First-principles data

formula  space group  theory  mean bond length between the Sn site and its 4 nearest neighbours [Å]
ordered Ge₀.₇₅Sn₀.₂₅  C2/m  GGA-PBEsol  2.634
ordered Si₀.₅Sn₀.₅  Cm  GGA-PBEsol  2.684